Calculated properties

Q: What does PBEsol give for the [001]-oriented step edge on the (110) face of MoSi2 (moly disilicide) (C11b structure, unreconstructed, one layer high) (remark: the same calculation in r2SCAN+rVV10 missed its lab check; not converged with the slab's thickness or the k-mesh)?
A: The ratio of step energies (this one's per length to that of the step along [1-10]) is 4.31.